HSE gives substitutional gold in alpha-Ge (at the measured lattice, charge -2, spin 1/2, about Cs symmetry, nucleus: Ge with 4 Ge at 2.45 to 2.46 Å, 2.45 Å from the atom with the most spin, mean of 2 alike) (remark: sensitive to the k-mesh; the isotropic part lacks core polarization) a principal ⁷³Ge hyperfine value (smallest in size) of -7.16 MHz, a principal ⁷³Ge hyperfine value (middle in size) of -7.75 MHz and a principal ⁷³Ge hyperfine value (largest in size) of -11.7 MHz.

HSE gives a gallium dopant on a silicon site paired with hydrogen in an interstitial position in zinc-blende SiGe in F-43m (an ordered alloy, charge -1, spin 1/2, about Cs symmetry, nucleus: Ge with 4 Si at 2.39 to 2.40 Å, 5.81 Å from the atom with the most spin) (remark: this charge is never the stable one; probably depends on the cell's size; the isotropic part lacks core polarization) a principal ⁷³Ge hyperfine value (smallest in size) of -18.0 MHz, a principal ⁷³Ge hyperfine value (middle in size) of -18.1 MHz and a principal ⁷³Ge hyperfine value (largest in size) of -18.7 MHz.

HSE predicts that an aluminum dopant on a germanium site paired with an oxygen-site vacancy in alpha-quartz GeO$_2$ in P3$_1$21 (charge 0, spin 1/2, about C1 symmetry, nucleus: Ge with 3 O at 1.76 to 1.78 Å, with the most spin) (remark: the isotropic part lacks core polarization) has a principal ⁷³Ge hyperfine value (smallest in size) of -622 MHz, a principal ⁷³Ge hyperfine value (middle in size) of -623 MHz and a principal ⁷³Ge hyperfine value (largest in size) of -690 MHz.